Be1 Pb2 Sr1 Ti1 in P4/nmm, No. 129, -0.75% (001) biaxial strain | MS2 | spin polarization near the Fermi level: 1.40 %
2H-CrSe2, -2% (0001) biaxial strain | rev-vdW-DF2 | lowest zone-center optical phonon frequency (negative if imaginary): 29.63 1/cm